DFT results

Compound	Space group	System	Functional	Remark	Result
As<sub>3</sub>OSr<sub>3</sub>Ta	#62	-	phonons at Γ and the response to a field (r2SCAN+rVV10)	-	AMSET input static dielectric constant ε<sub>0</sub> 11.8; effective energy of the polar optical phonons 24 meV
InLa<sub>2</sub>O<sub>2</sub>	#139	-	r2SCAN	-	E<sub>f</sub> -2.66 eV atom⁻¹
MgSeTeZn	#156	-	r2SCAN	-	shear modulus 20 GPa; Young's modulus 52 GPa
Au<sub>2</sub>GeNiO<sub>4</sub>	#13	-	r2SCAN+U	-	volume 11.9 Å³ per atom
Ag<sub>2</sub>O<sub>7</sub>V<sub>2</sub>	#2	-	r2SCANh	-	maximum local magnetic moment 0.49 μ_B; volume magnetization μ<sub>0M</sub> 0.00 T; energy advantage of parallel spin alignment over the best alternative arrangement -172 meV per magnetic atom
lithium calcium germanate	#121	-	derived from AMSET without the carriers' screening of phonons (r2SCAN's bands fitted to HSE06's, with spin-orbit coupling), and from the phonons' Boltzmann equation (r2SCAN+rVV10)	-	maximum n-type thermoelectric figure of merit at 600 K (κ<sub>L</sub> scaled from 300 K) 0.021
Ba<sub>2</sub>BiInSe<sub>5</sub>	#36	-	r2SCAN+rVV10	-	bulk modulus 41 GPa
CdCu<sub>2</sub>GeSTe<sub>3</sub>	#8	-	r2SCAN+rVV10	-	E<sub>f</sub> -0.26 eV atom⁻¹
ordered chalcopyrite zinc tin diphosphide	-	-	r2SCAN, of the electrons alone, at long wavelengths	-	refractive index anisotropy (Δn) 0.010; optical refractive index 3.246
Li<sub>4</sub>Mn<sub>5</sub>Ni<sub>3</sub>O<sub>16</sub>	#10	-	r2SCAN+U	the magnetic order is undecided	magnetization M 0.54 μB/atom
In<sub>2</sub>STe	#156	-	vdW-DF-cx	-	volume 36.4 Å³ per atom
B<sub>2</sub>La<sub>4</sub>N<sub>5</sub>	#12	-	optB86b-vdW	-	magnetization M 0.00 μB/atom
FeMoTa<sub>6</sub>	#139	-	r2SCAN	-	volume 16.8 Å³ per atom
Ni<sub>6</sub>SbZn	#225	start: PBEsol	G0W0@PBEsol	-	electron lifetime at 2 eV (G0W0 on PBEsol) 6.6 fs; electron λ<sub>inel</sub> (2 eV, G₀W₀ on PBEsol) 5.1 nm; quasihole lifetime at 2 eV from one-shot GW on top of PBEsol 1.6 fs; hole λ<sub>inel</sub> (2 eV, G₀W₀ on PBEsol) 0.2 nm; electron λ<sub>inel</sub> (5 eV, G₀W₀ on PBEsol) 1.9 nm
Ru<sub>5</sub>Sc<sub>4</sub>Ta	#123	-	r2SCAN	-	E<sub>f</sub> -0.62 eV atom⁻¹
Ga<sub>2</sub>GeN<sub>4</sub>Zn	#31	temperature: 600, bands: hse06, carriers: holes, doping: 19	strained cells' levels (r2SCAN, without spin-orbit coupling)	-	hole deformation potential 1.8 eV
Bi<sub>3</sub>In<sub>5</sub>	#140	-	PBEsol	-	E<sub>f</sub> 0.02 eV atom⁻¹
AlBiO<sub>6</sub>Te	#163	-	r2SCAN	-	bulk modulus 155 GPa
CuAl2-type dichromium boride (111) surface	-	NSP calculation	r2SCAN	-	surface energy 3.92 J/m2
BeSe<sub>2</sub>Zn	#122	-	r2SCAN+rVV10	-	volume 19.6 Å³ per atom
NSi<sub>3</sub>Ta<sub>5</sub>	#193	-	PBEsol	-	bulk modulus 241 GPa
LiSe<sub>8</sub>Sn<sub>4</sub> (111) surface	#216	-	r2SCAN	-	surface energy 0.19 J/m2
InNaSe<sub>4</sub>Sn	#82	-	HSE06	-	volume 32.6 Å³ per atom
YThN2	R-3m	-	r2SCAN	-	bulk modulus 171 GPa